DFT results

When a Zn atom (bonded to 4 O; 3.51 Å from the defect) at interstitial H (charge -1; as H on metal; nearest metals Ga at 1.6 Å, In at 2.3 Å, Zn at 2.7 Å, Ga at 3.0 Å and Ga at 3.0 Å) in amorphous InGaZnO4 of low density (4.75 g/cm³) is calculated with DFT (r2SCAN) (remark: such values missed their lab check; a learned potential made the glass; usually not the lowest form at this charge; includes a lasting rearrangement of the glass), the quadrupole coupling C_Q of ⁶⁷Zn is 21.6 MHz and the field-gradient asymmetry η is 0.34.
When a Zn atom (bonded to 3 O and 1 H; to 4 O without the defect; 1.69 Å from the defect) at an O vacancy holding two H (charge +2; as one H on metal and a hydroxyl; the missing O was bonded to 1 In and 3 Zn; nearest metals Zn at 1.9 Å, Zn at 2.0 Å, Zn at 2.4 Å, In at 2.6 Å and Ga at 3.1 Å) in a-In–Ga–Zn–O with cation ratio In:Ga:Zn = 1:1:4 is calculated with HSE06 on r2SCAN geometries (remark: such values missed their lab check; a learned potential made the glass), the quadrupole coupling C_Q of ⁶⁷Zn is 21.7 MHz.
We ran HSE06 on r2SCAN geometries on a Zn atom (bonded to 4 O; to 5 O without the defect; 2.21 Å from the defect) at an O vacancy holding two H (charge +2; as one H on metal and a hydroxyl; the missing O was bonded to 1 Ga and 3 Zn; nearest metals Ga at 1.7 Å, Zn at 2.1 Å, Zn at 2.2 Å, Zn at 2.7 Å and Ga at 3.0 Å) in a-In–Ga–Zn–O with cation ratio In:Ga:Zn = 1:3:2 (remark: such values missed their lab check; a learned potential made the glass; includes a lasting rearrangement of the glass; the sign means little, as η is near 1) and found that its quadrupole coupling C_Q of ⁶⁷Zn is 25.5 MHz.
We ran LAK on r2SCAN geometries on a Zn atom (neighbours O at 1.91, 1.92, 2.04 and 2.39 Å; nearest metal Zn at 2.97 Å; 2.15 Å from the defect) at an O vacancy (charge +2; the missing O was bonded to 1 In, 1 Ga and 1 Zn; nearest metals Zn at 2.1 Å, Ga at 2.7 Å, In at 2.9 Å, Zn at 3.4 Å and Ga at 3.5 Å) in a-In–Ga–Zn–O with cation ratio In:Ga:Zn = 1:2:1 (remark: such values missed their lab check; a learned potential made the glass; includes a lasting rearrangement of the glass) and found that its quadrupole coupling C_Q of ⁶⁷Zn is 32.4 MHz and its field-gradient asymmetry η is 0.55.
When a Zn atom (bonded to 4 O at 1.95 to 2.08 Å) in a-In–Ga–Zn–O with cation ratio In:Ga:Zn = 2:2:1 (defect-free, quenched sample 1) is calculated with r2SCAN with semicore states (remark: such values missed their lab check; a learned potential made the glass), the quadrupole coupling C_Q of ⁶⁷Zn is 29.2 MHz.